First-principles data

When substitutional carbon on the oxygen site in β-Ga2O3 (Wyckoff letter i, multiplicity 4, bonded to 3 Ga, mean bond length 1.87 Å) is calculated with DD-RSH-CAM (remark: a further charge may be stable), the upper limit of the stable charge-state range is 6 e.
When an O atom (bonded to 2 Ga and 1 Zn; 3.55 Å from the defect) at an O vacancy holding two H (charge +2; as one H on metal and a hydroxyl; the missing O was bonded to 2 In and 2 Zn; nearest metals Zn at 1.9 Å, In at 2.2 Å, In at 2.5 Å, Zn at 2.6 Å and Ga at 3.3 Å) in amorphous indium gallium zinc oxide with an atomic ratio of In:Ga:Zn = 1:1:2 is calculated with HSE06 on r2SCAN geometries (remark: such values missed their lab check; a learned potential made the glass), the C_Q(¹⁷O) is 4.88 MHz.